DFT results

## La2YZnO (space group P4/mmm)
r2SCAN meta-GGA results
electric field gradient V_zz at La: -8.72 ×10²¹ V/m²
EFG asymmetry (La): 0.41
La NQCC (absolute value): 43.5 MHz
highest La NQR frequency: 9.15 MHz
electric field gradient V_zz at Y: -12.0 ×10²¹ V/m²
EFG asymmetry (Y): 0.00

## orthorhombic Ru5V2P (space group Pbam)
r2SCAN meta-GGA results
electric field gradient V_zz at V: -2.64 ×10²¹ V/m²
EFG asymmetry (V): 0.69
V NQCC (absolute value): 3.32 MHz
highest V NQR frequency: 0.675 MHz
electric field gradient V_zz at P: 3.62 ×10²¹ V/m²
EFG asymmetry (P): 0.08

## triclinic C22H24CuN6O10 (space group P-1)
r2SCAN+rVV10 results
electric field gradient V_zz at Cu: -11.3 ×10²¹ V/m²
EFG asymmetry (Cu): 0.37
Cu NQCC (absolute value): 59.9 MHz
highest Cu NQR frequency: 30.6 MHz

## hexagonal Pt3SrGe2 (space group P6/mmm)
r2SCAN meta-GGA results
electric field gradient V_zz at Sr: 1.25 ×10²¹ V/m²
EFG asymmetry (Sr): 0.00
Sr NQCC (absolute value): 9.24 MHz
highest Sr NQR frequency: 1.54 MHz
electric field gradient V_zz at Ge: -7.80 ×10²¹ V/m²
EFG asymmetry (Ge): 0.00

## tetragonal Al9Rh2Ca (space group I41/amd)
r2SCAN meta-GGA results
electric field gradient V_zz at Ca: -1.06 ×10²¹ V/m²
EFG asymmetry (Ca): 0.00
Ca NQCC (absolute value): 1.05 MHz
highest Ca NQR frequency: 0.224 MHz
electric field gradient V_zz at Rh: 2.81 ×10²¹ V/m²
EFG asymmetry (Rh): 0.86

## rhombohedral Sn2AgSe3S (space group R-3m)
r2SCAN+rVV10 results
electric field gradient V_zz at Ag: -5.05 ×10²¹ V/m²
EFG asymmetry (Ag): 0.00
electric field gradient V_zz at Se: -3.17 ×10²¹ V/m²
EFG asymmetry (Se): 0.01
electric field gradient V_zz at S: -1.26 ×10²¹ V/m²
EFG asymmetry (S): 0.00

## triclinic RbSbO5H4 (space group P-1)
r2SCAN meta-GGA results
electric field gradient V_zz at Rb: -1.18 ×10²¹ V/m²
EFG asymmetry (Rb): 0.53
Rb NQCC (absolute value): 3.80 MHz
highest Rb NQR frequency: 1.99 MHz
electric field gradient V_zz at Sb: 5.36 ×10²¹ V/m²
EFG asymmetry (Sb): 0.84

## LiSmCu2P2 (space group P-3m1)
r2SCAN meta-GGA results
electric field gradient V_zz at Li: 0.02 ×10²¹ V/m²
electric field gradient V_zz at Cu: 3.34 ×10²¹ V/m²
EFG asymmetry (Cu): 0.00
Cu NQCC (absolute value): 17.8 MHz
highest Cu NQR frequency: 8.89 MHz
electric field gradient V_zz at P: -0.10 ×10²¹ V/m²

## orthorhombic CuCsSe4 (space group P212121)
r2SCAN+rVV10 results
electric field gradient V_zz at Cs: -4.44 ×10²¹ V/m²
EFG asymmetry (Cs): 0.59
Cs NQCC (absolute value): 0.369 MHz
highest Cs NQR frequency: 0.076 MHz
electric field gradient V_zz at Cu: -2.47 ×10²¹ V/m²
EFG asymmetry (Cu): 0.48

## monoclinic C12H18CdN2O6 (space group C2/c)
r2SCAN+rVV10 results
electric field gradient V_zz at N: -9.28 ×10²¹ V/m²
EFG asymmetry (N): 0.85
N NQCC (absolute value): 4.58 MHz
highest N NQR frequency: 4.42 MHz
electric field gradient V_zz at Cd: 6.95 ×10²¹ V/m²
EFG asymmetry (Cd): 0.79

## Y3Ru2Ge (space group P4/mmm)
r2SCAN meta-GGA results
electric field gradient V_zz at Ru: 2.78 ×10²¹ V/m²
EFG asymmetry (Ru): 0.00
Ru NQCC (absolute value): 30.9 MHz
highest Ru NQR frequency: 9.27 MHz
electric field gradient V_zz at Ge: -0.89 ×10²¹ V/m²
EFG asymmetry (Ge): 0.00

## tetragonal Ni4MnLa2Ge3 (space group P-4m2)
r2SCAN meta-GGA results
electric field gradient V_zz at La: -4.40 ×10²¹ V/m²
EFG asymmetry (La): 0.72
La NQCC (absolute value): 21.9 MHz
highest La NQR frequency: 4.44 MHz
electric field gradient V_zz at Mn: 4.10 ×10²¹ V/m²
EFG asymmetry (Mn): 0.00

## tetragonal Sn2TlCl5 (space group I4/mcm)
r2SCAN+rVV10 results
electric field gradient V_zz at Tl: 1.16 ×10²¹ V/m²
EFG asymmetry (Tl): 0.00
electric field gradient V_zz at Sn: 13.4 ×10²¹ V/m²
EFG asymmetry (Sn): 0.79

## orthorhombic RuMnV6 (space group Amm2)
r2SCAN meta-GGA results
electric field gradient V_zz at Mn: -1.40 ×10²¹ V/m²
EFG asymmetry (Mn): 0.09
Mn NQCC (absolute value): 11.2 MHz
highest Mn NQR frequency: 3.34 MHz
electric field gradient V_zz at Ru: -2.23 ×10²¹ V/m²
EFG asymmetry (Ru): 0.18

## rhombohedral SrRb3Cs3I8 (space group R-3m)
r2SCAN+rVV10 results
electric field gradient V_zz at Cs: -3.57 ×10²¹ V/m²
EFG asymmetry (Cs): 0.62
Cs NQCC (absolute value): 0.296 MHz
highest Cs NQR frequency: 0.061 MHz
electric field gradient V_zz at Rb: 1.39 ×10²¹ V/m²
EFG asymmetry (Rb): 0.53

## monoclinic Sn2Na6Se7 (space group C2/c)
r2SCAN+rVV10 results
electric field gradient V_zz at Sn: 7.75 ×10²¹ V/m²
EFG asymmetry (Sn): 0.16

## tetragonal Al2Rh3Zr (space group P4/mmm)
r2SCAN meta-GGA results
electric field gradient V_zz at Zr: -7.02 ×10²¹ V/m²
EFG asymmetry (Zr): 0.00
Zr NQCC (absolute value): 29.9 MHz
highest Zr NQR frequency: 8.96 MHz
electric field gradient V_zz at Al: -0.32 ×10²¹ V/m²
EFG asymmetry (Al): 0.00

## monoclinic Co2SeO3Cl2 (space group P21/m)
r2SCAN+U+rVV10 results
electric field gradient V_zz at Se: -35.1 ×10²¹ V/m²
EFG asymmetry (Se): 0.06

## monoclinic IrNiFe4 (space group P21/m)
r2SCAN meta-GGA results
electric field gradient V_zz at Ni: -4.41 ×10²¹ V/m²
EFG asymmetry (Ni): 0.27
Ni NQCC (absolute value): 17.3 MHz
highest Ni NQR frequency: 8.75 MHz

## monoclinic RhCuSe4 (space group C2/m)
r2SCAN meta-GGA results
electric field gradient V_zz at Cu: -5.80 ×10²¹ V/m²
EFG asymmetry (Cu): 0.15
Cu NQCC (absolute value): 30.9 MHz
highest Cu NQR frequency: 15.5 MHz
electric field gradient V_zz at Rh: -1.33 ×10²¹ V/m²
EFG asymmetry (Rh): 0.39

## CuC10N4H4S4Cl2 (space group P-1)
r2SCAN+rVV10 results
electric field gradient V_zz at Cu: -10.1 ×10²¹ V/m²
EFG asymmetry (Cu): 0.31
Cu NQCC (absolute value): 53.7 MHz
highest Cu NQR frequency: 27.3 MHz
electric field gradient V_zz at Cl: 12.5 ×10²¹ V/m²
EFG asymmetry (Cl): 0.43

## Ba6As2I3Cl (space group C2/m)
r2SCAN+rVV10 results
electric field gradient V_zz at As: 1.58 ×10²¹ V/m²
EFG asymmetry (As): 0.00
As NQCC (absolute value): 11.9 MHz
highest As NQR frequency: 5.94 MHz
electric field gradient V_zz at Cl: 0.42 ×10²¹ V/m²
EFG asymmetry (Cl): 0.01

## orthorhombic IrSrSi2 (space group Cmcm)
r2SCAN meta-GGA results
electric field gradient V_zz at Sr: 2.94 ×10²¹ V/m²
EFG asymmetry (Sr): 0.18
Sr NQCC (absolute value): 21.7 MHz
highest Sr NQR frequency: 3.61 MHz

## tetragonal ordered Mg0.5Zn2.5Ni2 (space group P4/mmm)
r2SCAN meta-GGA results
electric field gradient V_zz at Mg: 0.41 ×10²¹ V/m²
EFG asymmetry (Mg): 0.00
Mg NQCC (absolute value): 1.98 MHz
highest Mg NQR frequency: 0.593 MHz